Simulation summary

HSE06 predicts that Al$_3$Mo$_2$Cu (space group P4/mmm) (-1% (001) biaxial strain) has a calculated electronic band gap of 0.00 eV.